a-Al24La16O60 / r²SCAN+rVV10 (remark: a learned potential made the glass) / high-frequency relative permittivity (ε_∞) 3.43 / total static dielectric constant 14.7
amorphous MgAl2O4, interstitial Cl, mean over sites / HSE06 (remark: this method failed its lab check; a learned potential made the glass) / (+/0) level relative to the valence band maximum 1.54 eV / (+/0) level's depth below the conduction band minimum 3.64 eV / (0/-) level relative to the valence band maximum 1.20 eV / (0/-) level's depth below the conduction band minimum 3.98 eV / (+/-) level relative to the valence band maximum 1.37 eV / (+/-) level's depth below the conduction band minimum 3.81 eV
amorphous TaNbAl alloy (atomic ratio Ta:Nb:Al = 59:23:18) / r2SCAN (remark: a learned potential made the glass; some cells are partly ordered) / phonon heat capacity C_v(500 K) in the harmonic approximation 0.183 kJ/(kg K) / phonon heat capacity C_v(600 K) in the harmonic approximation 0.185 kJ/(kg K)
a-C:H (82 at.% C and 18 at.% H, ρ = 2.378 g/cm³) / r²SCAN+rVV10 (remark: a learned potential made the glass; this method failed its lab check; its conductivities tend to be low) / Allen-Feldman thermal conductivity at 600 K 2.46 W/(m·K)